Computed values

sodium calcium tantalum oxide (NaCa<sub>7</sub>Ta<sub>32</sub>O<sub>88</sub>) (#149) by r2SCAN → total magnetic moment per atom 0.00 μ_B/atom
SrLa2WO7 (P21/c) by r2SCAN+rVV10 → ΔH<sub>f</sub> -3.34 eV atom⁻¹
Nb3Pd (Pm-3n) by r2SCAN → ρ<sub>calc</sub> 9.22 g/cm³, cohesive energy per atom 5.99 eV atom⁻¹, total DOS at the Fermi energy 1.044 per eV per atom
hafnium molybdenum oxide (Hf<sub>15</sub>MoO<sub>32</sub>) (#8), (001) surface by r2SCAN (remark: may be polar) → surface energy σ 1.26 J m-2
NiIr<sub>8</sub> intermetallic (#139), (211) surface, without spin polarization by r2SCAN → surface energy σ 2.76 J m-2
(10-10)-oriented Ti<sub>10</sub>Si<sub>3</sub>As<sub>3</sub> surface (#189) by RPA, on RPBE's structures → adsorption energy of CO in the random phase approximation -1.91 eV
calcium cadmium oxide (Ca<sub>5</sub>CdO<sub>6</sub>) (#12) by r2SCAN → cell volume per atom 13.6 Å^3/atom
ZrTi<sub>2</sub>Ga<sub>4</sub> intermetallic (#139) by r2SCAN → rigidity modulus 77 GPa, modulus of elasticity in tension 191 GPa
copper indium rhodium oxide (Cu<sub>16</sub>In<sub>7</sub>RhO<sub>32</sub>) (#5) by r2SCAN+U → largest atom-resolved magnetic moment 0.63 μ_B, J<sub>s</sub> 0.00 T, energy advantage of parallel spin alignment over the best alternative arrangement -8 meV per magnetic atom
zinc blende InAs, interstitial Fe by the study of a defect (r2SCAN+rVV10, against HSE06's band edges) → ΔH<sub>f</sub> of the defect at E<sub>F</sub> = E<sub>VBM</sub> + E<sub>g</sub>/2 in its most favorable growth limit 1.55 eV, interstitial formation energy at mid-gap (elemental reference) 1.55 eV
IrPd<sub>2</sub>Be<sub>3</sub> intermetallic (#123), (001) surface by RPA, on RPBE's structures → ΔE_H* (RPA) -0.18 eV, adsorption energy of CO in the random phase approximation -0.98 eV, RPA relative adsorption energy E<sub>ad</sub>(H) − E<sub>ad</sub>(CO) 0.79 eV
yttrium germanide (Y<sub>3</sub>Ge<sub>7</sub>) (#65) by r2SCAN → ρ<sub>calc</sub> 6.22 g/cm³, formation energy with respect to competing phases 89 meV atom⁻¹, cohesive energy per atom 4.48 eV atom⁻¹, total DOS at the Fermi energy 0.29 per eV per atom
La2Zn2O5 (Cc) by r2SCAN → ρ<sub>calc</sub> 6.33 g/cm³, formation energy with respect to competing phases 76 meV atom⁻¹, cohesive energy per atom 5.48 eV atom⁻¹
Li<sub>2</sub>TeCl<sub>6</sub> (#150) by HSE06 → calculated VBM–CBM gap 3.78 eV
Cr<sub>3</sub>GeC (#63) by r2SCAN → largest atom-resolved magnetic moment 1.99 μ_B, J<sub>s</sub> 0.00 T, Fermi-level spin polarization magnitude 0.00 %, energy advantage of parallel spin alignment over the best alternative arrangement -115 meV per magnetic atom
magnesium beryllium telluride (MgBeTe<sub>2</sub>) (#122) by HSE06 → calculated smallest valence-to-conduction band separation at the same k-point 2.90 eV, calculated E<sub>g</sub> (with SOC) 2.61 eV
Sr<sub>6</sub>CaHfB<sub>6</sub>O<sub>18</sub> (#148), neutral O vacancy defect, O-rich limit by r2SCAN → formation energy 6.54 eV
magnesium cadmium selenide (Mg<sub>2</sub>CdSe<sub>3</sub>) (#15) by r2SCAN+rVV10 → total magnetic moment per atom 0.00 μ_B/atom
Ni3RhGe4 (P21/m) by r2SCAN → cell volume per atom 13.8 Å^3/atom
SrZn2O3 (Immm) by HSE06 → calculated VBM–CBM gap 2.99 eV
DyCuAl<sub>3</sub> intermetallic (#107) by revTPSS → ΔH<sub>f</sub> -0.42 eV atom⁻¹
Bi2In2Te5 (P-3m1) by vdW-DF-cx → cell volume per atom 31.9 Å^3/atom
Ti3Fe2Be (P4/mmm) by r2SCAN → cell volume per atom 12.6 Å^3/atom
Nb<sub>2</sub>RuIr<sub>3</sub> intermetallic (#65), (131) surface, sites: 1 by RPA, on RPBE's structures → ΔE_H* (RPA) -0.82 eV, ΔE_N* (RPA) -1.29 eV, E<sub>ads</sub>(H) − E<sub>ads</sub>(N) (RPA) 0.47 eV
(100)-oriented Ga<sub>3</sub>Li<sub>2</sub>SbO<sub>8</sub> surface (#212) by r2SCAN (remark: may be polar) → surface energy σ 1.47 J m-2
Ce<sub>4</sub>Ni<sub>3</sub>Pt intermetallic (#25), compare: mixture by RPBE → electronic band gap from the Hammer–Hansen–Nørskov (RPBE) functional 0.00 eV
bismuth cadmium telluride (Bi<sub>4</sub>CdTe<sub>7</sub>) (#164) by r2SCAN+D4 → total magnetic moment per atom 0.00 μ_B/atom
Ba<sub>3</sub>ScCO<sub>3</sub>F<sub>7</sub> (#63) by r2SCAN+rVV10 → bulk modulus B<sub>0</sub> 68 GPa
calcium copper phosphide (CaCu<sub>4</sub>P<sub>3</sub>) (#123) by r2SCAN → cell volume per atom 14.7 Å^3/atom
zinc blende BP by the study of doping limits (r2SCAN, against HSE06's band edges) → n-type doping limit below the CBM -1.006 eV, p-type Fermi level limit above E<sub>v</sub> -0.94 eV
terbium tin telluride (Tb<sub>5</sub>SnTe<sub>4</sub>) (#87) by r2SCAN+rVV10 → bulk modulus B<sub>0</sub> 67 GPa
Ruddlesden-Popper Ba2SnO4 (I4/mmm) by r2SCAN+rVV10 → bulk modulus B<sub>0</sub> 115 GPa